Simulation summary

DFT (PBE) run on Co2Pd11Al5 (space group C2/m, #12) finished: lattice constant a = 24.40 Å, lattice constant b = 4.027 Å, lattice constant c = 5.395 Å, β of the conventional cell = 102.3 °
r2SCAN meta-GGA run on TiTaNb2N4 (space group P3m1) finished: lattice constant a = 2.957 Å, lattice constant c = 10.94 Å, density = 9.430 g/cm³, mean distance to the nearest neighbour = 2.178 Å, shortest distance from N to its first shell of neighbours = 2.151 Å, longest distance from N to its first shell of neighbours = 2.216 Å
DFT (PBE) run on Li2ZnSnS4 (space group I-42m, #121) finished: lattice constant a = 5.473 Å, lattice constant c = 11.56 Å, density = 3.128 g/cm³, mean distance to the nearest neighbour = 2.394 Å, shortest distance from Sn to its first shell of neighbours = 2.436 Å, longest distance from Sn to its first shell of neighbours = 2.436 Å [experiment: Li2ZnSnS4 (phase not stated): density = 3.173 g/cm³ (calculated from X-ray cell)]
DFT (PBEsol) run on FeCo2NiB4 (space group Amm2, #38), +2.4% uniaxial strain along [001] finished: lattice constant a = 5.996 Å, lattice constant b = 2.803 Å, lattice constant c = 7.360 Å, density = 7.401 g/cm³, mean distance to the nearest neighbour = 1.960 Å, shortest distance from Fe to its first shell of neighbours = 2.089 Å
DFT (PBEsol) run on zinc-blende ZnSe (space group F-43m), -1% uniaxial strain along [111] finished: lattice constant a = 5.629 Å, density = 5.377 g/cm³, mean distance to the nearest neighbour = 2.432 Å, shortest distance from Se to its first shell of neighbours = 2.432 Å, longest distance from Se to its first shell of neighbours = 2.439 Å, mean transverse strain = 0.253 % [experiment: unstrained ZnSe (F-43m): a = 5.671 Å (300 K), density = 5.27 g/cm³ (300 K)]
DFT (PBEsol) run on In2CS (space group R3m, #160), -1% biaxial strain in the (0001) plane finished: lattice constant a = 3.757 Å, lattice constant c = 19.93 Å, density = 5.597 g/cm³, mean distance to the nearest neighbour = 2.260 Å, shortest distance from C to its first shell of neighbours = 2.147 Å, longest distance from C to its first shell of neighbours = 2.211 Å
rVV10 run on Sn2AsBr (space group Amm2, #38), at 2 GPa finished: lattice constant a = 4.253 Å, lattice constant b = 4.349 Å, lattice constant c = 11.91 Å, density = 5.914 g/cm³, mean distance to the nearest neighbour = 2.855 Å, shortest distance from Sn to its first shell of neighbours = 2.654 Å
DFT (PBEsol) run on HfGeW2O10 (space group Pmm2, #25), -3% biaxial strain in the (001) plane finished: lattice constant a = 3.622 Å, lattice constant b = 7.152 Å, lattice constant c = 6.481 Å, density = 7.702 g/cm³, mean distance to the nearest neighbour = 1.829 Å, shortest distance from Ge to its first shell of neighbours = 1.767 Å
PBE+D3(BJ) run on MgSn3Cd2O6 (space group P4mm, #99), at 3 GPa finished: lattice constant a = 3.958 Å, lattice constant c = 11.56 Å, density = 6.428 g/cm³, mean distance to the nearest neighbour = 2.171 Å, shortest distance from Sn to its first shell of neighbours = 2.242 Å, longest distance from Sn to its first shell of neighbours = 2.279 Å
DFT (PBEsol) run on Sc3In2Al3N8 (space group C2/m, #12), C2/m order with 33% unlike pairs finished: lattice constant a = 9.772 Å, lattice constant b = 4.433 Å, lattice constant c = 8.712 Å, density = 5.473 g/cm³, mean distance to the nearest neighbour = 2.106 Å, β of the conventional cell = 116.3 °
DFT (PBEsol) run on PtNiSi2 (space group Pmn2_1, #31) finished: lattice constant a = 3.499 Å, lattice constant b = 5.340 Å, lattice constant c = 5.755 Å, density = 9.572 g/cm³, mean distance to the nearest neighbour = 2.345 Å, shortest distance from Ni to its first shell of neighbours = 2.348 Å
PBE+D3(BJ) run on HfZrGe2O8 (space group Pmm2), at 8 GPa finished: lattice constant a = 3.373 Å, lattice constant b = 3.442 Å, lattice constant c = 10.52 Å, density = 7.381 g/cm³, mean distance to the nearest neighbour = 1.941 Å, shortest distance from Ge to its first shell of neighbours = 1.891 Å
DFT (PBE) run on Ga2Al2SnO8 (space group C2/m, #12), +2% uniaxial strain along [001] finished: lattice constant a = 12.02 Å, lattice constant b = 3.055 Å, lattice constant c = 9.800 Å, density = 4.920 g/cm³, mean distance to the nearest neighbour = 1.896 Å, shortest distance from Sn to its first shell of neighbours = 2.060 Å
PBE+D3(BJ) run on NaLiNbO2 (space group P3m1, #156) finished: lattice constant a = 2.904 Å, lattice constant c = 8.386 Å, density = 4.198 g/cm³, mean distance to the nearest neighbour = 2.102 Å
DFT (PBEsol) run on tetragonal rutile vanadium(IV) oxide, +1.5% biaxial strain in the (110) plane finished: lattice constant a = 4.562 Å, lattice constant c = 2.849 Å, density = 4.648 g/cm³, mean distance to the nearest neighbour = 1.918 Å, shortest distance from V to its first shell of neighbours = 1.912 Å, longest distance from V to its first shell of neighbours = 1.958 Å [experiment: unstrained VO2 (C4 (rutile type), P42/mnm): density = 4.65 g/cm³; unstrained VO2 (rutile, P42/mnm): a = 4.54 Å (X-ray diffraction)]
DFT (PBE) run on MgCd2HgTe4 (space group Amm2, #38) finished: lattice constant a = 4.676 Å, lattice constant b = 9.322 Å, lattice constant c = 13.19 Å, density = 5.545 g/cm³, mean distance to the nearest neighbour = 2.847 Å